PET-OMAD-S (machine-learned potential) predicts that Sn2Pb3SeTe4 (R3m) has a bulk modulus of 42 GPa.
PET-MAD-S 1.6 (machine-learned potential) predicts that ScYSe2 (R3m) has a bulk modulus of 82 GPa.
PBEsol predicts that Cr3Si-type SnMo3 has a bulk modulus of 235 GPa.
HSE06 gives CuNiCo (I4mm) a bulk modulus of 143 GPa.
PBEsol gives GaMgAsO (Pca21) a bulk modulus of 81 GPa.
PBEsol predicts that Zn3HfAg2 (P4/mmm) has a bulk modulus of 116 GPa.
PET-OMat-S (machine-learned potential) gives Ga3In2As5 (Imm2) a bulk modulus of 54 GPa.
PBEsol gives Zr4GaSiC2 (P-6m2) a bulk modulus of 148 GPa.
r2SCAN gives AgLaMgP2 (P3m1) a bulk modulus of 77 GPa.
PBEsol gives Co6WTa (P4/mmm) a bulk modulus of 290 GPa.
PBEsol predicts that NiZn5O6 (C2/m) has a bulk modulus of 192 GPa.
PBEsol gives RhSrSi3 (I4mm) a bulk modulus of 107 GPa.
PBEsol gives TaCo2Cu (P4/mmm) a bulk modulus of 246 GPa.
SevenNet-l3i5 (machine-learned potential) predicts that CoNbGe (P63mc) has a bulk modulus of 180 GPa.
GAM gives Cs2Rb3AgO2Te (Pmm2) a bulk modulus of 18 GPa.
PET-OMat-S+D3(BJ) (machine-learned potential) predicts that AgLiS (Cmme) has a bulk modulus of 46 GPa.
PET-OMat-S (machine-learned potential) gives In3B3As4Sb2 (P3m1) a bulk modulus of 60 GPa.
PET-OMat-S (machine-learned potential) predicts that AlGaB2As2P2 (Pm) has a bulk modulus of 94 GPa.
GAM gives Al5Mo3 (Cmmm) a bulk modulus of 170 GPa.
optPBE-vdW predicts that AlNiWTi (F-43m) has a bulk modulus of 162 GPa.
PET-OMat-S (machine-learned potential) predicts that MoTaNb2W4 (C2/m) has a bulk modulus of 245 GPa.
vdW-DF2 gives CdZn3Se3Te (R3m) a bulk modulus of 41 GPa.
SevenNet-l3i5 (machine-learned potential) gives Cd5Se4Te (I4/m) a bulk modulus of 60 GPa.
MACE-MPA-0 (machine-learned potential) predicts that Mg6SnO8 (Fm-3m) has a bulk modulus of 128 GPa.
Stillinger-Weber (force field) gives Hg4ZnSe2Te3 (I-4m2) a bulk modulus of 47 GPa.
MACE-MPA-0 (machine-learned potential) gives Pd4CdSc (F-43m) a bulk modulus of 119 GPa.
PET-OMat-S (machine-learned potential) predicts that AgBaSiGe2 (I4mm) has a bulk modulus of 57 GPa.
PBEsol gives TiReSn2S8 (C2/m) a bulk modulus of 37 GPa.
PBEsol gives NiFe3Ta2 (R-3m) a bulk modulus of 253 GPa.
PBEsol gives B5PAs2Sb2 (Imm2) a bulk modulus of 128 GPa.
PBEsol predicts that HgCd3Te4 (P-4m2) has a bulk modulus of 42 GPa.
PBEsol predicts that Bi2BaO4 (Cmcm) has a bulk modulus of 108 GPa.